DFT results

Calculations on Zr2Ni2InBi (I-42d) with r2SCAN+rVV10 yield a shear modulus of 73 GPa and a Young's modulus of 183 GPa.